Relaxed structures from a DFT study of the reaction B-O-H* + AlMe3 → B-O-AlMe2* + CH4 (next cycle's ligand exchange; following O-H* + BCl3 → O-BCl2* + HCl and then O-BCl2* + H2O → O-BCl(OH)* + HCl and then O-BCl(OH)* + H2O → O-B(OH)2* + HCl; the grafted B is bonded to one O of the surface) on α-cristobalite SiO2(101) with 4.9 single silanols per nm²

They can include metastable forms, forms that only their symmetry keeps from distorting, and reference structures, such as a clean host or a free molecule. Many lattices were held, and may come from another functional. Learned potentials proposed many of the starting structures, and made any amorphous part.

A slab (1 Al, 1 B, 3 C, 26 H, 66 O and 32 Si atoms), relaxed in r2SCAN+rVV10 with the first 40 atoms held:
129
Lattice="12.8567 0 0 -2.0524 12.6918 0 0 0 27.5" pbc="T T F"
H 7.08 2.814 6
H 3.353 5.987 6
H -0.375 9.16 6
H 8.755 12.333 6
H 1.73 0.184 6.474
H 10.859 3.357 6.474
H 7.132 6.53 6.474
H 3.405 9.703 6.474
O 5.86 1.102 7.332
O 2.133 4.275 7.332
O 11.262 7.448 7.332
O 7.535 10.621 7.332
Si 6.589 2.542 7.355
Si 2.862 5.715 7.355
Si -0.866 8.888 7.355
Si 8.264 12.061 7.355
Si 2.254 0.294 7.843
O 9.266 0.518 7.774
Si 11.383 3.467 7.843
O 5.539 3.691 7.774
Si 7.656 6.64 7.843
O 1.812 6.864 7.774
Si 3.929 9.813 7.843
O 10.942 10.037 7.774
O 0 2.816 7.898
O 9.129 5.989 7.898
O 5.402 9.162 7.898
O 1.675 12.335 7.898
Si 5.232 0.017 8.345
O 2.383 1.84 8.29
Si 1.505 3.19 8.345
O 11.512 5.013 8.29
Si 10.634 6.363 8.345
O 7.785 8.186 8.29
Si 6.907 9.536 8.345
O 4.058 11.358 8.29
O 7.806 2.577 8.414
O 4.078 5.75 8.414
O 0.351 8.923 8.414
O 9.48 12.096 8.414
Si 10.776 11.238 8.85
Si 9.109 1.72 8.857
O 10.41 2.676 8.865
Si 5.378 4.894 8.857
O 6.682 5.848 8.865
Si 1.65 8.065 8.853
O 2.952 9.023 8.867
O -0.772 12.188 8.869
O 5.234 0.629 9.838
O 1.52 3.837 9.82
O 10.665 7.005 9.822
O 6.936 10.189 9.819
O 1.457 7.485 10.349
O 10.542 10.66 10.34
O 8.94 1.157 10.363
O 5.188 4.342 10.365
O 9.233 5.313 11.229
O 5.474 8.511 11.203
Si 4.59 0.431 11.303
O 0.14 2.132 11.262
Si 0.876 3.578 11.271
Si 9.999 6.739 11.262
Si 6.266 9.924 11.256
O 1.722 11.722 11.352
O 3.601 1.666 11.617
O -0.171 4.759 11.617
O 8.965 7.936 11.593
O 5.24 11.121 11.605
Si 9.428 1.355 11.899
Si 5.682 4.559 11.896
Si 1.935 7.686 11.883
Si 11.046 10.827 11.866
O -0.342 10.182 12.038
O 10.907 0.758 12.142
O 7.15 3.935 12.115
O 3.416 7.091 12.116
O 9.517 2.914 12.307
O 5.808 6.125 12.281
O 2.044 9.253 12.269
O -1.651 12.382 12.284
O 5.784 0.442 12.395
Si 12.462 1.096 12.396
O 2.051 3.642 12.376
Si 8.694 4.3 12.386
O 11.16 6.773 12.389
Si 4.955 7.493 12.361
O 7.424 9.93 12.384
Si 1.175 10.604 12.387
Si 8.734 9.051 12.747
Si 5.049 12.263 12.737
O 8.391 0.531 12.827
Si 3.373 2.79 12.767
Si -0.385 5.898 12.754
O 0.896 6.885 12.829
O 10.011 10.047 12.837
O 4.634 3.796 12.863
O 8.903 5.033 13.827
O 5.155 8.232 13.804
O -0.144 1.748 13.866
O 1.32 11.161 13.888
O 3.041 2.006 14.139
H 0.77 1.725 14.19
H 9.777 4.928 14.23
O -0.741 5.208 14.184
H 6.041 8.162 14.19
O 8.384 8.324 14.16
H 4.896 10.577 14.222
O 4.743 11.532 14.174
H 8.7 7.42 14.286
H -0.303 4.382 14.415
H 6.28 2.251 14.483
H 3.334 12.083 14.948
H 3.392 2.254 15.017
B 1.337 11.952 14.991
H 7.513 1.366 15.388
H -0.565 11.855 15.379
O 2.554 12.443 15.444
C 6.625 2.001 15.494
O 0.243 12.24 15.731
H 6.978 2.944 15.931
H 3.532 3.325 16.445
Al 5.236 1.204 16.653
C 3.665 2.388 17.007
H 2.693 1.887 17.067
H 4.519 12.104 17.945
H 3.874 2.735 18.029
C 5.814 0.16 18.209
H 2.935 12.314 18.686
H 6.263 0.791 18.986

A slab (1 Al, 1 B, 3 C, 26 H, 66 O and 32 Si atoms), relaxed in r2SCAN+rVV10 with the first 40 atoms held:
129
Lattice="12.8567 0 0 -2.0524 12.6918 0 0 0 27.5" pbc="T T F"
H 7.08 2.814 6
H 3.353 5.987 6
H -0.375 9.16 6
H 8.755 12.333 6
H 1.73 0.184 6.474
H 10.859 3.357 6.474
H 7.132 6.53 6.474
H 3.405 9.703 6.474
O 5.86 1.102 7.332
O 2.133 4.275 7.332
O 11.262 7.448 7.332
O 7.535 10.621 7.332
Si 6.589 2.542 7.355
Si 2.862 5.715 7.355
Si -0.866 8.888 7.355
Si 8.264 12.061 7.355
Si 2.254 0.294 7.843
O 9.266 0.518 7.774
Si 11.383 3.467 7.843
O 5.539 3.691 7.774
Si 7.656 6.64 7.843
O 1.812 6.864 7.774
Si 3.929 9.813 7.843
O 10.942 10.037 7.774
O 0 2.816 7.898
O 9.129 5.989 7.898
O 5.402 9.162 7.898
O 1.675 12.335 7.898
Si 5.232 0.017 8.345
O 2.383 1.84 8.29
Si 1.505 3.19 8.345
O 11.512 5.013 8.29
Si 10.634 6.363 8.345
O 7.785 8.186 8.29
Si 6.907 9.536 8.345
O 4.058 11.358 8.29
O 7.806 2.577 8.414
O 4.078 5.75 8.414
O 0.351 8.923 8.414
O 9.48 12.096 8.414
Si 9.106 1.721 8.842
Si 1.648 8.066 8.848
Si 10.772 11.237 8.85
O 10.411 2.673 8.866
Si 5.381 4.895 8.851
O 6.682 5.851 8.865
O 2.954 9.018 8.87
O -0.771 12.183 8.87
O 1.542 3.806 9.838
O 10.699 7.009 9.819
O 6.927 10.154 9.837
O 5.262 0.612 9.858
O 8.889 1.134 10.322
O 1.427 7.489 10.341
O 10.507 10.66 10.334
O 5.211 4.321 10.351
O 0.216 2.025 11.228
O 9.319 5.241 11.165
O 1.857 11.54 11.241
Si 4.684 0.274 11.328
Si 0.942 3.47 11.298
Si 10.064 6.675 11.259
O 5.576 8.428 11.277
Si 6.339 9.858 11.31
O 9.008 7.829 11.64
O -0.107 4.624 11.711
O 5.32 11.035 11.727
Si 9.477 1.301 11.818
O 3.637 1.423 11.785
Si 11.073 10.76 11.843
O 10.937 0.621 11.915
Si 5.759 4.482 11.869
Si 1.971 7.594 11.857
O -0.305 10.101 11.863
O 7.24 3.871 12.043
O 3.455 6.986 11.969
O 9.639 2.855 12.231
Si 12.454 0.997 12.324
Si 8.789 4.224 12.317
O 5.838 6.028 12.327
Si 1.191 10.496 12.278
O -1.631 12.295 12.331
O 2.144 3.491 12.385
O 11.229 6.669 12.379
Si 4.966 7.388 12.366
O 2.07 9.141 12.352
O 7.533 9.862 12.396
O 5.829 0.248 12.469
O 8.451 0.56 12.804
Si 3.467 2.674 12.792
O 4.755 3.633 12.808
Si -0.325 5.809 12.795
O 0.971 6.777 12.822
Si 8.815 8.961 12.784
O 10.112 9.931 12.839
Si 5.181 12.201 12.851
O 12.562 1.782 13.733
O 1.173 11.189 13.745
O 8.984 4.934 13.772
O 4.947 8.073 13.84
H 9.857 4.835 14.177
O 8.498 8.263 14.212
O 3.238 2.114 14.33
O -0.684 5.216 14.263
H 8.744 7.335 14.311
H 5.793 8.226 14.279
H 2.459 5.233 14.437
O 5.19 11.659 14.363
H 3.605 1.227 14.602
H -0.092 1.355 14.57
H -0.075 4.587 14.667
H 2.86 9.51 14.693
H 4.526 11.025 14.675
B 2.059 11.323 14.761
H 4.039 5.302 15.198
O 2.918 10.344 15.18
C 2.997 4.999 15.363
O 2.081 12.549 15.372
H 0.208 2.91 16.04
Al 2.867 3.131 15.984
H 2.596 5.678 16.127
H 2.715 12.676 16.087
H 1.01 1.368 16.376
C 1.081 2.457 16.524
H 5.282 2.337 16.568
C 4.342 2.465 17.122
H 4.109 1.515 17.621
H 0.932 2.607 17.601
H 4.572 3.171 17.928

A slab (1 B, 17 H, 66 O and 32 Si atoms), relaxed in r2SCAN+rVV10 with the first 40 atoms held:
116
Lattice="12.8567 0 0 -2.0524 12.6918 0 0 0 27.5" pbc="T T F"
H 7.08 2.814 6
H 3.353 5.987 6
H -0.375 9.16 6
H 8.755 12.333 6
H 1.73 0.184 6.474
H 10.859 3.357 6.474
H 7.132 6.53 6.474
H 3.405 9.703 6.474
O 5.86 1.102 7.332
O 2.133 4.275 7.332
O 11.262 7.448 7.332
O 7.535 10.621 7.332
Si 6.589 2.542 7.355
Si 2.862 5.715 7.355
Si -0.866 8.888 7.355
Si 8.264 12.061 7.355
Si 2.254 0.294 7.843
O 9.266 0.518 7.774
Si 11.383 3.467 7.843
O 5.539 3.691 7.774
Si 7.656 6.64 7.843
O 1.812 6.864 7.774
Si 3.929 9.813 7.843
O 10.942 10.037 7.774
O 0 2.816 7.898
O 9.129 5.989 7.898
O 5.402 9.162 7.898
O 1.675 12.335 7.898
Si 5.232 0.017 8.345
O 2.383 1.84 8.29
Si 1.505 3.19 8.345
O 11.512 5.013 8.29
Si 10.634 6.363 8.345
O 7.785 8.186 8.29
Si 6.907 9.536 8.345
O 4.058 11.358 8.29
O 7.806 2.577 8.414
O 4.078 5.75 8.414
O 0.351 8.923 8.414
O 9.48 12.096 8.414
Si 10.774 11.236 8.848
Si 9.105 1.718 8.853
O 10.41 2.671 8.867
Si 5.382 4.895 8.851
O 6.682 5.851 8.864
Si 1.651 8.066 8.855
O 2.954 9.022 8.866
O -0.775 12.189 8.87
O 5.233 0.639 9.841
O 1.522 3.794 9.841
O 10.675 7.008 9.822
O 6.958 10.191 9.814
O 8.898 1.143 10.348
O 10.522 10.643 10.328
O 5.209 4.334 10.354
O 1.468 7.499 10.357
O 9.289 5.278 11.219
O 5.489 8.505 11.178
Si 6.282 9.915 11.244
Si 4.597 0.409 11.309
O 0.096 2.151 11.337
Si 0.895 3.562 11.307
Si 10.021 6.722 11.263
O 1.722 11.703 11.288
O -0.122 4.777 11.632
O 8.96 7.89 11.607
O 5.257 11.11 11.586
O 3.614 1.631 11.691
Si 11.046 10.793 11.849
Si 9.408 1.313 11.877
Si 5.715 4.561 11.878
Si 1.955 7.709 11.89
O -0.338 10.149 11.974
O 10.877 0.669 12.056
O 7.184 3.936 12.108
O 3.435 7.106 12.118
O 9.54 2.869 12.292
O 5.838 6.129 12.255
Si 4.98 7.491 12.344
O 2.056 9.273 12.287
Si 1.162 10.615 12.35
O -1.666 12.349 12.268
O 5.776 0.376 12.419
Si 12.415 1.04 12.385
O 2.067 3.602 12.415
Si 8.736 4.267 12.369
O 11.18 6.77 12.392
O 7.435 9.909 12.379
Si 8.739 9.024 12.745
O 8.368 0.527 12.835
Si 3.417 2.793 12.817
O 4.667 3.812 12.839
Si -0.353 5.917 12.761
O 0.92 6.91 12.844
O 10.024 10.005 12.827
Si 5.051 12.214 12.753
O 8.958 4.978 13.822
O 5.203 8.23 13.786
O 1.231 11.257 13.811
O -0.212 1.661 13.876
H 6.099 8.16 14.149
H 9.859 4.927 14.174
O -0.711 5.228 14.195
O 8.375 8.314 14.166
H 4.982 10.486 14.166
O 4.819 11.441 14.175
O 3.309 2.209 14.314
H 8.717 7.423 14.311
H 2.651 1.534 14.527
H -0.195 4.46 14.462
H 0.019 1.025 14.562
B 1.354 11.914 14.992
H 3.298 11.719 15.221
O 0.214 12.533 15.49
O 2.498 12.006 15.698
H 2.469 0.218 16.354

A slab (1 Al, 1 B, 2 C, 22 H, 66 O and 32 Si atoms), relaxed in r2SCAN+rVV10 with the first 40 atoms held:
124
Lattice="12.8567 0 0 -2.0524 12.6918 0 0 0 27.5" pbc="T T F"
H 7.08 2.814 6
H 3.353 5.987 6
H -0.375 9.16 6
H 8.755 12.333 6
H 1.73 0.184 6.474
H 10.859 3.357 6.474
H 7.132 6.53 6.474
H 3.405 9.703 6.474
O 5.86 1.102 7.332
O 2.133 4.275 7.332
O 11.262 7.448 7.332
O 7.535 10.621 7.332
Si 6.589 2.542 7.355
Si 2.862 5.715 7.355
Si -0.866 8.888 7.355
Si 8.264 12.061 7.355
Si 2.254 0.294 7.843
O 9.266 0.518 7.774
Si 11.383 3.467 7.843
O 5.539 3.691 7.774
Si 7.656 6.64 7.843
O 1.812 6.864 7.774
Si 3.929 9.813 7.843
O 10.942 10.037 7.774
O 0 2.816 7.898
O 9.129 5.989 7.898
O 5.402 9.162 7.898
O 1.675 12.335 7.898
Si 5.232 0.017 8.345
O 2.383 1.84 8.29
Si 1.505 3.19 8.345
O 11.512 5.013 8.29
Si 10.634 6.363 8.345
O 7.785 8.186 8.29
Si 6.907 9.536 8.345
O 4.058 11.358 8.29
O 7.806 2.577 8.414
O 4.078 5.75 8.414
O 0.351 8.923 8.414
O 9.48 12.096 8.414
Si 9.111 1.724 8.846
Si 10.773 11.236 8.85
O 10.411 2.679 8.865
Si 5.377 4.892 8.856
O 6.68 5.849 8.865
Si 1.647 8.065 8.852
O 2.954 9.018 8.87
O -0.771 12.182 8.87
O 5.259 0.617 9.843
O 1.562 3.83 9.824
O 10.695 7.012 9.816
O 6.892 10.164 9.842
O 8.957 1.154 10.349
O 1.422 7.497 10.348
O 10.5 10.656 10.331
O 5.19 4.313 10.352
O 0.24 2.048 11.207
O 9.253 5.291 11.163
Si 4.647 0.333 11.307
Si 0.948 3.504 11.276
Si 10.038 6.704 11.251
O 5.543 8.45 11.293
Si 6.323 9.868 11.324
O 1.856 11.579 11.303
O -0.133 4.65 11.641
O 9.008 7.885 11.615
O 3.617 1.508 11.688
Si 11.071 10.782 11.838
O 5.308 11.041 11.801
Si 9.512 1.377 11.855
Si 5.703 4.473 11.883
Si 1.934 7.612 11.876
O -0.313 10.118 11.874
O 3.422 7.014 12.014
O 10.975 0.746 12.074
O 7.195 3.879 12.056
O 9.609 2.933 12.261
Si 8.729 4.285 12.328
O 5.803 6.031 12.31
Si 1.166 10.533 12.334
O -1.605 12.324 12.278
O 5.85 0.362 12.394
Si 12.533 1.048 12.359
O 2.111 3.544 12.395
O 11.201 6.685 12.373
Si 4.946 7.395 12.376
O 2.033 9.159 12.371
O 7.52 9.887 12.402
O 8.477 0.596 12.814
Si 3.408 2.664 12.817
O 4.697 3.647 12.835
Si -0.36 5.798 12.76
O 0.929 6.778 12.829
Si 8.813 8.993 12.78
O 10.096 9.98 12.844
Si 5.167 12.303 12.794
O -0.1 1.746 13.812
O 8.92 5.028 13.769
O 1.144 11.2 13.808
O 4.976 8.064 13.858
H 0.798 1.687 14.176
O 3.053 2.014 14.248
H 6.542 2.36 14.225
H 9.797 4.933 14.17
O -0.727 5.115 14.19
O 8.496 8.268 14.195
H 8.718 7.33 14.266
H 5.828 8.125 14.308
H -0.358 4.242 14.37
H 2.856 9.49 14.442
O 5.037 11.819 14.378
H 4.515 10.978 14.529
H 3.594 1.272 14.609
B 2.201 11.383 14.676
O 3.061 10.303 14.922
O 2.505 12.57 15.206
C 6.729 2.102 15.271
H 7.793 2.282 15.462
Al 6.233 0.281 15.756
H 6.177 2.836 15.872
C 4.684 12.146 17.442
H 4.444 11.078 17.477
H 5.757 12.244 17.64
H 4.167 12.611 18.289

A slab (1 Al, 1 B, 2 C, 22 H, 66 O and 32 Si atoms), relaxed in r2SCAN+rVV10 with the first 40 atoms held:
124
Lattice="12.8567 0 0 -2.0524 12.6918 0 0 0 27.5" pbc="T T F"
H 7.08 2.814 6
H 3.353 5.987 6
H -0.375 9.16 6
H 8.755 12.333 6
H 1.73 0.184 6.474
H 10.859 3.357 6.474
H 7.132 6.53 6.474
H 3.405 9.703 6.474
O 5.86 1.102 7.332
O 2.133 4.275 7.332
O 11.262 7.448 7.332
O 7.535 10.621 7.332
Si 6.589 2.542 7.355
Si 2.862 5.715 7.355
Si -0.866 8.888 7.355
Si 8.264 12.061 7.355
Si 2.254 0.294 7.843
O 9.266 0.518 7.774
Si 11.383 3.467 7.843
O 5.539 3.691 7.774
Si 7.656 6.64 7.843
O 1.812 6.864 7.774
Si 3.929 9.813 7.843
O 10.942 10.037 7.774
O 0 2.816 7.898
O 9.129 5.989 7.898
O 5.402 9.162 7.898
O 1.675 12.335 7.898
Si 5.232 0.017 8.345
O 2.383 1.84 8.29
Si 1.505 3.19 8.345
O 11.512 5.013 8.29
Si 10.634 6.363 8.345
O 7.785 8.186 8.29
Si 6.907 9.536 8.345
O 4.058 11.358 8.29
O 7.806 2.577 8.414
O 4.078 5.75 8.414
O 0.351 8.923 8.414
O 9.48 12.096 8.414
Si 9.111 1.724 8.846
Si 10.773 11.236 8.849
O 10.411 2.679 8.865
Si 5.377 4.892 8.856
O 6.679 5.849 8.865
Si 1.647 8.065 8.851
O 2.954 9.018 8.87
O -0.771 12.182 8.87
O 5.26 0.618 9.843
O 1.561 3.829 9.824
O 10.694 7.012 9.816
O 6.893 10.163 9.843
O 8.958 1.153 10.349
O 1.421 7.496 10.347
O 10.499 10.655 10.33
O 5.191 4.313 10.353
O 0.239 2.05 11.209
O 9.253 5.291 11.164
Si 4.648 0.334 11.307
Si 0.947 3.505 11.277
Si 10.038 6.704 11.251
O 5.544 8.45 11.295
Si 6.324 9.868 11.324
O 1.857 11.58 11.302
O -0.132 4.651 11.642
O 9.007 7.886 11.615
O 3.617 1.509 11.687
Si 11.072 10.781 11.836
O 5.309 11.041 11.8
Si 9.513 1.376 11.855
Si 5.704 4.473 11.884
Si 1.934 7.613 11.875
O -0.312 10.117 11.869
O 3.422 7.012 12.01
O 10.975 0.745 12.075
O 7.196 3.879 12.058
O 9.61 2.932 12.261
Si 8.73 4.284 12.329
O 5.803 6.03 12.312
Si 1.167 10.532 12.331
O -1.604 12.323 12.274
O 5.851 0.364 12.393
Si 12.533 1.047 12.359
O 2.111 3.545 12.395
O 11.201 6.686 12.373
Si 4.945 7.394 12.376
O 2.034 9.159 12.369
O 7.521 9.887 12.403
O 8.477 0.595 12.815
Si 3.408 2.664 12.817
O 4.697 3.647 12.836
Si -0.359 5.8 12.76
O 0.93 6.779 12.829
Si 8.815 8.994 12.781
O 10.098 9.98 12.844
Si 5.167 12.303 12.793
O -0.099 1.74 13.814
O 8.923 5.027 13.77
O 1.14 11.198 13.806
O 4.97 8.062 13.858
H 0.799 1.683 14.176
O 3.052 2.013 14.248
H 6.54 2.364 14.241
H 9.8 4.933 14.17
O -0.728 5.12 14.191
O 8.5 8.268 14.196
H 8.723 7.33 14.266
H 5.818 8.116 14.315
H -0.351 4.252 14.379
O 5.035 11.816 14.377
H 2.848 9.489 14.451
H 4.514 10.974 14.526
H 3.592 1.269 14.608
B 2.196 11.384 14.675
O 3.054 10.304 14.926
O 2.501 12.574 15.199
C 6.747 2.092 15.28
H 7.82 2.248 15.447
Al 6.228 0.275 15.758
H 6.226 2.829 15.903
C 4.659 12.12 17.441
H 4.242 11.113 17.54
H 5.745 12.033 17.554
H 6.356 0.005 18.302

A slab (1 Al, 1 B, 2 C, 22 H, 66 O and 32 Si atoms), relaxed in r2SCAN+rVV10 with the first 40 atoms held:
124
Lattice="12.8567 0 0 -2.0524 12.6918 0 0 0 27.5" pbc="T T F"
H 7.08 2.814 6
H 3.353 5.987 6
H -0.375 9.16 6
H 8.755 12.333 6
H 1.73 0.184 6.474
H 10.859 3.357 6.474
H 7.132 6.53 6.474
H 3.405 9.703 6.474
O 5.86 1.102 7.332
O 2.133 4.275 7.332
O 11.262 7.448 7.332
O 7.535 10.621 7.332
Si 6.589 2.542 7.355
Si 2.862 5.715 7.355
Si -0.866 8.888 7.355
Si 8.264 12.061 7.355
Si 2.254 0.294 7.843
O 9.266 0.518 7.774
Si 11.383 3.467 7.843
O 5.539 3.691 7.774
Si 7.656 6.64 7.843
O 1.812 6.864 7.774
Si 3.929 9.813 7.843
O 10.942 10.037 7.774
O 0 2.816 7.898
O 9.129 5.989 7.898
O 5.402 9.162 7.898
O 1.675 12.335 7.898
Si 5.232 0.017 8.345
O 2.383 1.84 8.29
Si 1.505 3.19 8.345
O 11.512 5.013 8.29
Si 10.634 6.363 8.345
O 7.785 8.186 8.29
Si 6.907 9.536 8.345
O 4.058 11.358 8.29
O 7.806 2.577 8.414
O 4.078 5.75 8.414
O 0.351 8.923 8.414
O 9.48 12.096 8.414
Si 9.11 1.724 8.845
O 10.41 2.68 8.866
Si 5.372 4.891 8.85
O 6.681 5.841 8.867
Si 1.651 8.066 8.851
O 2.956 9.021 8.868
Si 10.774 11.237 8.85
O -0.77 12.183 8.869
O 5.273 0.628 9.838
O 1.563 3.842 9.817
O 10.69 6.965 9.84
O 6.903 10.168 9.84
O 8.954 1.147 10.345
O 5.126 4.302 10.332
O 10.515 10.661 10.336
O 1.452 7.504 10.351
O 0.258 2.057 11.197
Si 4.673 0.321 11.301
Si 0.964 3.513 11.275
O 9.274 5.295 11.299
Si 10.092 6.689 11.311
O 5.637 8.393 11.283
Si 6.36 9.837 11.323
O 1.887 11.567 11.271
O 3.634 1.478 11.706
O -0.11 4.653 11.664
O 9.08 7.893 11.667
Si 9.521 1.346 11.848
Si 5.699 4.419 11.839
Si 11.107 10.798 11.836
O 5.305 10.969 11.817
O 7.177 3.768 11.893
Si 1.988 7.624 11.872
O -0.281 10.126 11.866
O 10.996 0.736 12.036
O 3.479 7.027 12.002
Si 12.547 1.055 12.342
O 9.58 2.89 12.302
Si 8.664 4.223 12.34
O 5.839 5.966 12.294
Si 1.202 10.536 12.318
O -1.569 12.342 12.267
O 5.884 0.332 12.382
O 2.143 3.538 12.376
O 11.266 6.672 12.418
Si 5.014 7.351 12.367
O 2.079 9.171 12.368
O 7.564 9.898 12.393
O 8.515 0.519 12.8
Si 3.419 2.647 12.819
O 4.725 3.607 12.837
Si -0.279 5.795 12.807
O 0.991 6.801 12.829
Si 8.86 9.023 12.801
Si 5.188 12.252 12.785
O 10.139 10.012 12.862
O -0.129 1.757 13.799
O 8.686 4.924 13.808
O 1.184 11.228 13.783
O 5.077 8.015 13.851
H 0.765 1.741 14.175
H 6.603 2.382 14.177
O 8.508 8.343 14.232
O 3.051 2.014 14.256
H -0.539 4.177 14.316
O -0.443 5.135 14.268
H 5.944 8.086 14.269
H 8.907 7.487 14.424
O 5.056 11.798 14.381
H 8.323 4.398 14.531
H 2.844 9.503 14.465
H 4.528 10.963 14.546
H 3.589 1.269 14.612
B 2.229 11.407 14.663
O 3.064 10.315 14.94
C 6.877 2.096 15.197
O 2.546 12.598 15.182
H 7.972 2.126 15.279
Al 6.276 0.301 15.719
H 6.471 2.858 15.873
C 4.692 12.234 17.444
H 4.432 11.172 17.519
H 5.764 12.321 17.655
H 6.223 0.049 18.263

A slab (1 Al, 1 B, 2 C, 22 H, 66 O and 32 Si atoms), relaxed in r2SCAN+rVV10 with the first 40 atoms held:
124
Lattice="12.8567 0 0 -2.0524 12.6918 0 0 0 27.5" pbc="T T F"
H 7.08 2.814 6
H 3.353 5.987 6
H -0.375 9.16 6
H 8.755 12.333 6
H 1.73 0.184 6.474
H 10.859 3.357 6.474
H 7.132 6.53 6.474
H 3.405 9.703 6.474
O 5.86 1.102 7.332
O 2.133 4.275 7.332
O 11.262 7.448 7.332
O 7.535 10.621 7.332
Si 6.589 2.542 7.355
Si 2.862 5.715 7.355
Si -0.866 8.888 7.355
Si 8.264 12.061 7.355
Si 2.254 0.294 7.843
O 9.266 0.518 7.774
Si 11.383 3.467 7.843
O 5.539 3.691 7.774
Si 7.656 6.64 7.843
O 1.812 6.864 7.774
Si 3.929 9.813 7.843
O 10.942 10.037 7.774
O 0 2.816 7.898
O 9.129 5.989 7.898
O 5.402 9.162 7.898
O 1.675 12.335 7.898
Si 5.232 0.017 8.345
O 2.383 1.84 8.29
Si 1.505 3.19 8.345
O 11.512 5.013 8.29
Si 10.634 6.363 8.345
O 7.785 8.186 8.29
Si 6.907 9.536 8.345
O 4.058 11.358 8.29
O 7.806 2.577 8.414
O 4.078 5.75 8.414
O 0.351 8.923 8.414
O 9.48 12.096 8.414
Si 9.111 1.724 8.846
Si 10.774 11.236 8.85
O 10.411 2.679 8.865
Si 5.378 4.892 8.856
O 6.68 5.849 8.865
Si 1.648 8.066 8.851
O 2.955 9.018 8.87
O -0.771 12.183 8.87
O 5.261 0.618 9.843
O 1.561 3.829 9.824
O 10.694 7.013 9.816
O 6.893 10.165 9.842
O 8.958 1.152 10.348
O 1.423 7.499 10.348
O 10.503 10.653 10.33
O 5.19 4.312 10.352
O 0.236 2.052 11.212
O 9.253 5.293 11.167
Si 4.648 0.333 11.306
Si 0.947 3.507 11.278
Si 10.038 6.705 11.251
O 5.546 8.449 11.294
Si 6.324 9.868 11.324
O 1.856 11.58 11.298
O -0.129 4.655 11.644
O 9.008 7.887 11.617
O 3.618 1.509 11.686
Si 11.075 10.781 11.837
O 5.308 11.039 11.801
Si 9.513 1.376 11.854
Si 5.704 4.472 11.882
Si 1.937 7.616 11.875
O -0.31 10.117 11.877
O 3.424 7.014 12.01
O 10.974 0.743 12.076
O 7.196 3.877 12.054
O 9.611 2.932 12.259
Si 8.729 4.283 12.329
O 5.804 6.029 12.31
Si 1.171 10.536 12.333
O -1.602 12.324 12.271
O 5.85 0.36 12.395
Si 12.532 1.046 12.36
O 2.112 3.544 12.395
O 11.202 6.689 12.373
Si 4.947 7.394 12.376
O 2.039 9.163 12.37
O 7.523 9.89 12.402
O 8.477 0.596 12.812
Si 3.409 2.664 12.816
O 4.698 3.647 12.834
Si -0.357 5.805 12.762
O 0.931 6.785 12.829
Si 8.815 8.997 12.781
O 10.099 9.982 12.844
Si 5.168 12.302 12.794
O -0.101 1.734 13.818
O 8.918 5.022 13.772
O 1.152 11.207 13.806
O 4.975 8.06 13.859
H 0.797 1.676 14.179
O 3.055 2.014 14.248
H 6.574 2.367 14.224
H 9.792 4.923 14.177
O -0.726 5.13 14.194
O 8.499 8.275 14.198
H 8.725 7.339 14.273
H 5.824 8.118 14.312
H -0.332 4.273 14.397
H 2.856 9.496 14.449
O 5.041 11.82 14.379
H 4.518 10.98 14.533
H 3.599 1.273 14.608
B 2.207 11.39 14.676
O 3.062 10.309 14.928
O 2.513 12.578 15.205
C 6.759 2.105 15.269
H 7.825 2.273 15.463
Al 6.242 0.289 15.753
H 6.213 2.841 15.872
C 4.686 12.153 17.441
H 4.439 11.087 17.476
H 5.76 12.244 17.639
H 4.172 12.622 18.288
